* Ba₂AuP in R3m: TASK (remark: doubtful) harmonic average of the effective mass of holes over crystal directions 4.184 mₑ
* P₂Te₂O₇ in C2/m: r2SCAN+rVV10 (remark: doubtful) harmonic average of the effective mass of holes over crystal directions 1.497 mₑ
* MgCd₂ZnTe₄ in Pmm2: mTASK harmonic average of the effective mass of holes over crystal directions 0.338 mₑ
* Li2LaInO4 in I-42m: GAM harmonic average of the effective mass of holes over crystal directions 2.048 mₑ, modulus of rigidity (Hill average) 29.56 GPa, Hill-averaged Young's modulus 77.49 GPa, elastic constant C11 181.1 GPa, elastic constant C12 55.81 GPa
* CsVOBr₂Cl₂ in C2: DFT (PBEsol) (remark: doubtful) harmonic average of the effective mass of holes over crystal directions 2.226 mₑ
* Ti2Fe3P2 in R3m: r2SCAN-L harmonic average of the effective mass of holes over crystal directions 0.618 mₑ
* OsAsSb in Pmn2₁: r2SCAN meta-GGA (remark: doubtful) harmonic average of the effective mass of holes over crystal directions 0.716 mₑ
* CaAl₂Te₄ in P4/nbm: TASK harmonic average of the effective mass of holes over crystal directions 0.538 mₑ